Calculations on Ta$_2$NbC$_3$ (P$\bar{6}$2m) (on the lattice of Ta2NbN3) with r2SCAN meta-GGA yield a DOS within ~0.2 eV of E$_F$ of 0.583 states/eV per atom.
Calculations on ordered Cd$_{0.25}$Zn$_{0.75}$Te (P$\bar{4}$3m) with GGA-PBEsol yield a lowest optical-branch frequency at the BZ center (negative for an imaginary mode) of 42.73 cm⁻¹ and a signed birefringence (n$_ε$ − n$_ω$) of 0.000.